Calculated properties

one-shot HSE06 on r2SCAN+rVV10 orbitals and geometries run on 6-cation-layer rutile (P42/mnm) TiO2(101) slab in vacuum, 2×1 cell, with 1 × (3 O replaced by 2 N) on each face per 50 Å² cell (remark: not checked against measurements; these methods wrongly put other TiO2 phases below rutile) finished: energy relative to the bulk rutile (P42/mnm) phase and free NH3 and H2O at 0 K = 506.5 meV per cation